Simulation summary

With DFT (PBEsol), we obtain for monoclinic Ni₈RhW₂ (space group C2/m) a formation energy of -0.1 eV/atom. Calculations on orthorhombic BiCl₃ (space group Pmmn) with mBJ yield a median energy of the optical transitions of 6.359 eV. Calculations on monoclinic BaGeNa₂SSe₃ (space group Cm) (-1% biaxial strain in the (001) plane) with hybrid DFT (HSE06) yield a volume of 27 Å³/atom. With DFT (r2SCAN), we obtain for monoclinic Pt₂S₈SnZr (space group C2/m) (on the lattice of TiSnPt2S8) an electron effective mass of 0.37 m_e.